Computed values

[PBEsol (partly with r²SCAN force constants) + T-matrix and Boltzmann transport] alpha-Ga₂O₃ (space group R3̄c), Mg replacing Ga (Mg_{Ga}), charge state -1, free-carrier scattering neglected, defect concentration 1 × 10²⁰ cm⁻³, T = 300 K, RTA (remark: the same calculation in r2SCAN missed its lab check on dopants that give free carriers; the defect's scattering is probably a little low): 50% accumulation frequency of the lattice thermal conductivity = 2.5 THz, phonon mean free path (MFP) at which cumulative κ reaches 50% of the total = 67 nm
[HSE06 (partly with r²SCAN force constants) + T-matrix and Boltzmann transport] 3C-GaP, Sn replacing P (Sn_{P}), charge state -1, free-carrier scattering neglected, defect concentration 1 × 10²⁰ cm⁻³, T = 300 K, RTA (remark: the same calculation in r2SCAN missed its lab check on dopants that give free carriers; the defect's scattering is probably a little low): 50% accumulation frequency of the lattice thermal conductivity = 1.4 THz, phonon mean free path (MFP) at which cumulative κ reaches 50% of the total = 500 nm
[PBEsol (partly with r²SCAN force constants) + T-matrix and Boltzmann transport] diamond cubic Si (space group Fd3̄m), Ar interstitial defect (Arᵢ), uncharged defects at 1E20/cm3, 300 K, relaxation-time approx. (remark: the same calculation in r2SCAN missed its lab check): 50% accumulation frequency of the lattice thermal conductivity = 1.5 THz, phonon mean free path (MFP) at which cumulative κ reaches 50% of the total = 1900 nm
[r²SCAN + Boltzmann transport (3- and 4-phonon and isotope scattering)] zinc-blende AlP (space group F4̄3m), T = 300 K, BTE-RTA: 10% accumulation frequency of the lattice thermal conductivity = 0.92 THz, 50% accumulation frequency of the lattice thermal conductivity = 3.4 THz, 90% accumulation frequency of the lattice thermal conductivity = 6.0 THz
[PBEsol (partly with r²SCAN force constants) + T-matrix and Boltzmann transport] zinc-blende InP, F replacing P (F_{P}), charge state +2, off-center F, free-carrier scattering neglected, defect concentration 1×10²⁰ cm⁻³, 300 K, RTA (remark: the same calculation in r2SCAN missed its lab check on dopants that give free carriers; the defect's scattering is probably a little low; rough, as an atom is too loosely held to be harmonic): 50% accumulation frequency of the lattice thermal conductivity = 0.86 THz, phonon mean free path (MFP) at which cumulative κ reaches 50% of the total = 98 nm
[PBEsol (partly with r²SCAN force constants) + T-matrix and Boltzmann transport] zinc indium gallium oxide (ZnInGaO₄) (space group R3m), vacancy on O's site, 1 × 10²⁰ cm⁻³ defects of charge +2 on oxygen sites surrounded by 1 Zn and 3 In, ordered structural model, at 300 K within the RTA, phonon scattering by carriers ignored (remark: the same calculation in r2SCAN missed its lab check on dopants that give free carriers; the defect's scattering is probably a little low; the real, disordered material conducts heat much less well; a lower structure may have been missed; this charge state may not be the stable one): 50% accumulation frequency of the lattice thermal conductivity = 1.3 THz, phonon mean free path (MFP) at which cumulative κ reaches 50% of the total = 220 nm
[HSE06 (partly with r²SCAN force constants) + T-matrix and Boltzmann transport] wurtzite GaN (space group P63mc), As on Ga's site, neutral, 1e20 defects/cm³, 300 K, relaxation-time approximation (remark: the same calculation in r2SCAN missed its lab check): 50% accumulation frequency of the lattice thermal conductivity = 2.0 THz, phonon mean free path (MFP) at which cumulative κ reaches 50% of the total = 900 nm
[PBEsol (partly with r²SCAN force constants) + T-matrix and Boltzmann transport] beta-SiC, Y replacing Si (Y_{Si}), charge state -1, free-carrier scattering neglected, defect concentration 1 × 10²⁰ cm⁻³, T = 300 K, RTA (remark: the same calculation in r2SCAN missed its lab check on dopants that give free carriers; the defect's scattering is probably a little low; may not be converged in the phonon mesh; from a small supercell, whose images affect the defect strongly): 50% accumulation frequency of the lattice thermal conductivity = 2.7 THz, phonon mean free path (MFP) at which cumulative κ reaches 50% of the total = 460 nm
[r²SCAN + T-matrix and Boltzmann transport] BN (space group F-43m), Mg on B's site, charge -1, no free-carrier scattering, 1e20 defects/cm³, 300 K, relaxation-time approximation (remark: this method missed its lab check on dopants that give free carriers; the defect's scattering is probably a little low): 50% accumulation frequency of the lattice thermal conductivity = 6.3 THz, phonon mean free path (MFP) at which cumulative κ reaches 50% of the total = 400 nm
[PBEsol (partly with r²SCAN force constants) + T-matrix and Boltzmann transport] C (space group Fd3̄m), Na at a substitutional site (Na_{C}), defect charge +1, spin moment 2 μB, concentration 1·10²⁰ cm⁻³, RTA solution at T = 300 K, neglecting scattering by free electrons and holes (remark: the same calculation in r2SCAN missed its lab check on dopants that give free carriers; leaves out scattering by the defect's spin or reorientation; rough, as its spin state depends on the k-points; sensitive to a small gap between the defect's levels): 50% accumulation frequency of the lattice thermal conductivity = 9.5 THz, phonon mean free path (MFP) at which cumulative κ reaches 50% of the total = 250 nm
[PBEsol (partly with r²SCAN force constants) + T-matrix and Boltzmann transport] zinc-blende AlAs (space group F-43m), Ta on Al's site, neutral, 2 unpaired electrons, 1e20 defects/cm³, 300 K, relaxation-time approximation (remark: the same calculation in r2SCAN missed its lab check; leaves out scattering by the defect's spin or reorientation): 50% accumulation frequency of the lattice thermal conductivity = 2.3 THz, phonon mean free path (MFP) at which cumulative κ reaches 50% of the total = 100 nm
[PBEsol (partly with r²SCAN force constants) + T-matrix and Boltzmann transport] cubic GaAs, Al interstitial defect (Alᵢ), charge state +3, free-carrier scattering neglected, defect concentration 1 × 10²⁰ cm⁻³, T = 300 K, RTA (remark: the same calculation in r2SCAN missed its lab check on dopants that give free carriers; the defect's scattering is probably a little low): 50% accumulation frequency of the lattice thermal conductivity = 1.2 THz, phonon mean free path (MFP) at which cumulative κ reaches 50% of the total = 380 nm
[HSE06 (partly with r²SCAN force constants) + T-matrix and Boltzmann transport] cubic BAs (space group F4̄3m), N interstitial defect (Nᵢ), charge state +1, free-carrier scattering neglected, defect concentration 1 × 10²⁰ cm⁻³, T = 300 K, RTA (remark: the same calculation in r2SCAN missed its lab check on dopants that give free carriers; from a small supercell, whose images affect the defect strongly; rough, as an atom is too loosely held to be harmonic): 50% accumulation frequency of the lattice thermal conductivity = 2.9 THz, phonon mean free path (MFP) at which cumulative κ reaches 50% of the total = 170 nm
[HSE06 (partly with r²SCAN force constants) + T-matrix and Boltzmann transport] zinc-blende GeSi (space group F4̄3m), Pb replacing Ge (Pb_{Ge}), BTE-RTA at 300 K, ordered configuration, neutral defect density 1 × 10^20 cm^-3 (remark: the same calculation in r2SCAN missed its lab check; the real, disordered material conducts heat much less well): 50% accumulation frequency of the lattice thermal conductivity = 1.9 THz, phonon mean free path (MFP) at which cumulative κ reaches 50% of the total = 140 nm
[HSE06 (partly with r²SCAN force constants) + T-matrix and Boltzmann transport] wurtzite ZnO (space group P6₃mc), Sb replacing Zn (Sb_{Zn}), charge state +1, free-carrier scattering neglected, defect concentration 1 × 10²⁰ cm⁻³, T = 300 K, RTA (remark: the same calculation in r2SCAN missed its lab check on dopants that give free carriers; the defect's scattering is probably a little low): 50% accumulation frequency of the lattice thermal conductivity = 2.9 THz, phonon mean free path (MFP) at which cumulative κ reaches 50% of the total = 28 nm
[r²SCAN + T-matrix and Boltzmann transport] alpha-Al₂O₃ (space group R3̄c), Fe interstitial defect (Feᵢ), charge state +2, free-carrier scattering neglected, defect concentration 1 × 10²⁰ cm⁻³, T = 300 K, RTA (remark: this method missed its lab check on dopants that give free carriers; the defect's scattering is probably a little low): 50% accumulation frequency of the lattice thermal conductivity = 4.0 THz, phonon mean free path (MFP) at which cumulative κ reaches 50% of the total = 65 nm